Crystal  Space group  System  Theory  Remark  Result
TiSn3O8  Immm  N on O's site, site 4h at 0 0.2 0.5  HSE  -  trap level Et − Ev (+3/+2) 0.51 eV; trap depth Ec − Et (+3/+2) 3.27 eV; trap level Et − Ev (0/-1) 2.24 eV; trap depth Ec − Et (0/-1) 1.54 eV
MnNaCl₅  C2/c, #15  -  r2SCAN+U+rVV10  -  Mn magnetic moment 3.34 Bohr magnetons
MgZnO2  Pmc21  Zn vacancy  r2SCAN with HSE06 band edges  further charges may be stable  zero-phonon line for electron capture in charge state -1 1.53 eV; dFC (electron capture, initial charge state -1) 0.88 eV; mean phonon energy Eph for capture of an electron by the -1 charge state 56 meV; Huang–Rhys factor S (lower bound, electron capture, q = -1) 15.8; classical electron capture barrier ΔEb (initial charge -1) 0.12 eV; peak photon energy emitted if electron capture by the -1 charge state is radiative 0.65 eV
cubic perovskite ZrBaO₃  -  (210) facet, terminated by ZrO₂ over BaO, from the bulk band edges  HSE  -  E_vac − E_CBM 1.34 eV
AgBaP  P6₃/mmc, #194  (0001) facet, terminated by a half layer of Ba over AgP  r2SCAN+rVV10  The ionisation energy lies outside the usual range, so it may be wrong  surface energy γ 1.01 J/m^2
β-Ga₂O₃  -  Sc–vacancy pair moving on the Ga sublattice, -3 charge state  HSE  r2SCAN's barrier changed by -0.47 eV from the smaller supercell to the larger, so it may not be converged in the cell's size  migration energy along [0 1 0] 1.92 eV; highest TS energy among impurity hops 1.92 eV
TiCuPSe₅  P-1, #2  H interstitial defect  r2SCAN+rVV10 with HSE06 band edges  -  number of unpaired electrons in the +1 charge state 0.00; number of unpaired electrons in the 0 charge state 1; number of unpaired electrons in the -1 charge state 0.00
Cu0.333Ag2.667AsS4  Pmn21  random alloy  r²SCAN  -  formation energy per atom -0.16 eV atom⁻¹
SnTe₃O₈  Ia-3, #206  H interstitial defect, in the growth limit that most favours this defect  r2SCAN with HSE06 band edges  -  ΔEf(q = +1) with the Fermi energy at the VBM -2.19 eV; ΔEf(q = -1) with the Fermi energy at the VBM 5.42 eV
HfO₂  Pca2₁, #29  La incorporated on the Hf sublattice next to Ta incorporated on the Hf sublattice  HSE  some electrons of La_Hf–Ta_Hf(-4) may be the host's own; La_Hf–Ta_Hf(-4) may not be converged  net spin magnetic moment ms at defect charge -4 0 Bohr magnetons
UO₅Se  P2₁/m, #11  (001) facet, terminated by Se over 2 O, from the bulk band edges  r2SCAN+rVV10  -  ionisation energy 7.28 eV
In₂Ca  P6₃/mmc, #194  neutral In vacancy defect, indium chemical potential at its upper limit  r²SCAN  -  formation energy without structural relaxation 1.99 eV
In₂BaP₂  P6₃/mmc, #194  (10-10) facet, terminated by In (out of InP) over P (out of InP) and Ba  r2SCAN+rVV10  -  Δz of surface In (positive away from the slab center) -0.76 angstrom
Mg4Al  Immm  (001) surface, ending in Mg over Mg and Al  r²SCAN  -  surface energy γ 0.80 J/m^2
orthorhombic NiTiSi  -  (001) facet, terminated by Ti over Si  r²SCAN  -  surface energy γ 2.84 J/m^2
SrSeO4  P21/c  -  r2SCAN with HSE06 band edges  only lower bounds  p-type Fermi-level pinning energy relative to the valence band maximum 1.80 eV
Sr₃GeO₅  P4/ncc, #130  Eu incorporated on the Sr sublattice, at (0.06, 0.94, 0.25), Wyckoff 8f  r2SCAN with HSE06 band edges  -  number of unpaired electrons in the +1 charge state 6; number of unpaired electrons in the 0 charge state 7
Ba2Ru7O18  P-1  neutral O vacancy, site 2i at 0.32 0.51 0.49, O-rich  r²SCAN  -  defect formation enthalpy ΔHf 3.06 eV
InZnF₃  Cmcm, #63  (021) facet, terminated by F over Zn, from the bulk band edges  r2SCAN+rVV10  -  E_vac − E_CBM 5.19 eV
wurtzite AlN  P6₃mc, #186  Ti incorporated on the Al sublattice next to a H interstitial defect  PBE0  -  trap level Et − Ev (+2/0) 2.65 eV; trap level Et − Ev (0/-1) 4.54 eV; trap level Et − Ev (-1/-2) 5.97 eV
ordered Mg₀.₂₅Cd₀.₅Zn₀.₂₅Se  I-4, #82  Mg vacancy defect, in the growth limit that most favours this defect  r2SCAN+rVV10 with HSE06 band edges  further charges may be stable  formation energy (EF = Eg/2) 1.62 eV
ordered CdSe₀.₂S₀.₈  R3m, #160  N incorporated on the S sublattice, 3a site at (0, 0, 0.25)  r2SCAN+rVV10 with HSE06 band edges  further charges may be stable  trap level Et − Ev (0/-1) 0.34 eV; trap depth Ec − Et (0/-1) 1.37 eV
ordered CdSe₀.₂₅S₀.₇₅  R3m, #160  N incorporated on the Se sublattice, in the growth limit that most favours this defect  r2SCAN+rVV10 with HSE06 band edges  further charges may be stable  ΔEf(q = +1) with the Fermi energy at the VBM 3.98 eV; ΔEf(q = 0) with the Fermi energy at the VBM 3.08 eV; ΔEf(q = -1) with the Fermi energy at the VBM 3.62 eV
BaLa2In2O7  P42/mnm  Mg on La's site  r2SCAN with HSE06 band edges  further charges may be stable  trap level Et − Ev (0/-1) 0.65 eV; trap depth Ec − Et (0/-1) 3.43 eV